DFT results

| crystal | space group | system | functional | lowest optical phonon at the zone centre (negative if imaginary) [cm⁻¹] |
|---|---|---|---|---|
| In2AlP2Sb | Imm2, no. 44 | biaxially strained by -0.75% in the (100) plane | DFT-PBEsol | 48.42 |